Calculated properties

* Mg3Ag2Se4 (space group P-43m): HSE06@PBE computed direct band gap 1.790 eV